hexagonal nickel tin germanide Ni₃SnGe₂ (space group P6/mmm) by DFT (LDA) => modulus of elasticity in shear 66 GPa, Young modulus 174 GPa
Li2WSiN4 (space group I-42m) by r2SCAN+rVV10 => modulus of elasticity in shear 72 GPa, Young modulus 181 GPa
Zr4N5H (space group I4) by DFT (r2SCAN) => modulus of elasticity in shear 137 GPa, Young modulus 339 GPa
trigonal intermetallic Ni₃Pt₅ (space group P3̄m1) by DFT (r2SCAN) => modulus of elasticity in shear 86 GPa, Young modulus 230 GPa
monoclinic scandium zirconium nitride ScZr₁₁N₁₆ (space group Pm) by DFT (r2SCAN) => modulus of elasticity in shear 114 GPa, Young modulus 290 GPa
rhombohedral yttrium nickelate (space group R3̄) by r2SCAN+U => modulus of elasticity in shear 58 GPa, Young modulus 157 GPa
Mg3As2 (space group I-42d) by r2SCAN+rVV10 => modulus of elasticity in shear 32 GPa, Young modulus 80 GPa
NiAs-type PtSn (space group P6₃/mmc) by DFT-PBEsol => modulus of elasticity in shear 47 GPa, Young modulus 128 GPa
rhombohedral AlW(PO₄)₃ (space group R3̄) by DFT (r2SCAN) => modulus of elasticity in shear 53 GPa, Young modulus 126 GPa
tetragonal barium zirconium oxide Ba₃Zr₃O₈ (space group P4/mmm) by DFT (r2SCAN) => modulus of elasticity in shear 83 GPa, Young modulus 204 GPa
Nb4Pt4In3Ga (space group P-43m) by r2SCAN+rVV10 => modulus of elasticity in shear 70 GPa, Young modulus 186 GPa
wurtzite InSb (space group P63mc) by r2SCAN+rVV10 => modulus of elasticity in shear 22 GPa, Young modulus 57 GPa [measured: InSb (F-43m): shear modulus 23 GPa (isotropic average); InSb (zincblende, F-43m): Young's modulus 61.9 GPa (isotropic polycrystal average)]
Mg2WMo5S8 (space group P1) by r2SCAN+rVV10 => modulus of elasticity in shear 52 GPa, Young modulus 133 GPa
cubic intermetallic Mo₃In (space group Pm3̄n) by DFT (r2SCAN) => modulus of elasticity in shear 99 GPa, Young modulus 258 GPa
orthorhombic Ti₃TaSiB₇ (space group Cmcm) by DFT (r2SCAN) => modulus of elasticity in shear 244 GPa, Young modulus 556 GPa
trigonal intermetallic Ni₃Ga₃Pb (space group P3̄m1) by DFT (r2SCAN) => modulus of elasticity in shear 33 GPa, Young modulus 85.2 GPa
orthorhombic titanium tantalum oxide TiTa₂O₇ (space group Ima2) by DFT (r2SCAN) => modulus of elasticity in shear 74 GPa, Young modulus 196 GPa
tetragonal thorium oxide telluride (space group P4/nmm) by r2SCAN+rVV10 => modulus of elasticity in shear 55 GPa, Young modulus 135 GPa
rhombohedral lithium lanthanum cobalt oxide LiLa₂CoO₆ (space group R3̄) by r2SCAN+U => modulus of elasticity in shear 57 GPa, Young modulus 149 GPa
rhombohedral Sc₂HfC₂Bi₂ (space group R3̄m) by r2SCAN+rVV10 => modulus of elasticity in shear 35 GPa, Young modulus 90 GPa
triclinic NaY₁₁Zr₃TcO₂₄ (space group P1) by DFT (r2SCAN) => modulus of elasticity in shear 59 GPa, Young modulus 155 GPa
Sc4TaN4 (space group P3m1) by DFT (r2SCAN) => modulus of elasticity in shear 140 GPa, Young modulus 341 GPa
monoclinic platinum gallium selenide PtGaSe (space group P2₁/c) by DFT (r2SCAN) => modulus of elasticity in shear 59 GPa, Young modulus 152 GPa
monoclinic barium magnesium tin telluride Ba₂MgSnTe₄ (space group P2/m) by DFT (r2SCAN) => modulus of elasticity in shear 19 GPa, Young modulus 49 GPa